{"compound": "lithium iron arsenide", "system": "(100)-oriented film, around 8 Å in thickness", "method": "DFT-PBE", "WF [eV]": 4.12}
{"compound": "tetragonal MoGeSi(110) surface", "space_group": "I4mm, tetragonal", "system": "11.6 Å thick", "method": "DFT-PBEsol", "remark": "doubtful: it includes the strain energy of another functional's geometry", "γ_surf [J m⁻²]": 2.24}
{"compound": "orthorhombic SnGe(100) surface", "space_group": "Pmma, orthorhombic", "system": "slab thickness 8.6 Å, H-passivated", "method": "DFT-PBEsol", "distance between the slab's top and bottom atomic planes, not counting H [Å]": 6.527, "smallest separation between two non-hydrogen atoms [Å]": 2.451}
{"compound": "monoclinic Hf3SnSe2S6", "space_group": "C2/m, monoclinic", "method": "r2SCAN+rVV10", "mean atomic volume [Å³/atom]": 23.5}